At the optB88-vdW//rev-vdW-DF2 level, Co(CO)(ads) → Co(ads) + CO(ads) on CoSi₂(110) with mixed Co/Si termination (remark: the same calculation in rev-vdW-DF2 missed its lab check) shows a reaction barrier measured from the adsorbed reactant of 0.59 eV. At the r²SCAN+rVV10//rev-vdW-DF2 level, *CH₃C(C)CHC(CH)CH₃ → *CH₃C(C)CHC(C)CH₃ + *H over Ru(0001) (remark: the same calculation in rev-vdW-DF2 missed its lab check) shows a reaction barrier measured from the adsorbed reactant of 0.16 eV. According to r²SCAN+rVV10//rev-vdW-DF2, the reaction Zr(CH3NCH2)(N(CH3)2)* → Zr(N(CH3)2)* + CH3NCH2* on Si-terminated ZrSi2(021) (axes c < a < b) (remark: the same calculation in rev-vdW-DF2 missed its lab check; the saddle has no imaginary mode on a rigid slab) has a reaction barrier measured from the adsorbed reactant of 1.21 eV. At the rev-vdW-DF2 level, cleavage of hydrogen from surface-bound SiH₄, with SiH₃ and H both staying adsorbed, on NiSi₂(111) terminated by silicon (remark: this method missed its lab check) shows a reaction barrier measured from the adsorbed reactant of 0.81 eV and an ETS − E(gas-phase reactant) of 0.61 eV. According to r²SCAN+rVV10//rev-vdW-DF2, the loss of one ligand from Al(CH₃CH(CH₂)CH₃)3* to form Al(CH₃CH(CH₂)CH₃)2* and CH₃CH(CH₂)CH₃* on aluminum/nickel-terminated NiAl(110) (remark: the same calculation in rev-vdW-DF2 missed its lab check) has a reaction barrier measured from the adsorbed reactant of 0.05 eV and an ETS − E(gas-phase reactant) of -1.33 eV. At the rev-vdW-DF2 level, the reaction cyclo[CH2CH2CH2CHCHCH]* → chd* + H* on N/Ti-terminated TiN(100) (chd: 1,3-cyclohexadiene) (remark: this method missed its lab check) shows a reaction barrier measured from the adsorbed reactant of 1.27 eV. According to optB88-vdW//rev-vdW-DF2, the reaction CH3CCH* → CH3CC* + H* on Ni-terminated δ-Ni2Si(100) (axes b < a < c) (remark: the same calculation in rev-vdW-DF2 missed its lab check) has a reaction barrier measured from the adsorbed reactant of 1.07 eV and an ETS − E(gas-phase reactant) of -0.81 eV. At the rev-vdW-DF2 level, the reaction RhO(chd)* → Rh(chd)* + O* on Rh(211) (chd: 1,3-cyclohexadiene) (remark: this method missed its lab check) shows a reaction barrier measured from the adsorbed reactant of 0.15 eV.